Computed values

Compound; Symmetry; Theory; Result
Ru₆Sc₅Zr; Immm; r2SCAN; "shear modulus μ 65.3 GPa; Young's modulus 172 GPa; transverse contraction ratio 0.32; calculated density 7.77 g/cc; bulk modulus under hydrostatic loading 159 GPa; universal anisotropy factor A_U 0.56"
FeGa₂Ru₄Sc; P4/mmm; r2SCAN; E_form -0.38 eV/atom
Ag₄BaLa₃; P4/mmm; r2SCAN; average interband contribution to Im(ε) in the 800–2500 nm range 19
AlHf₂Ta; P4/mmm; r2SCAN; "bare intraband plasma frequency ħω_p 4.57 eV; lowest bare plasma energy over all polarisations 3.13 eV; lowest plasmon energy ħω_pl 18.70 eV; solar absorptance of an opaque sample 45 %; visible light transmittance of a 10 nm film 25 %; hyperbolic bandwidth 0.00 eV"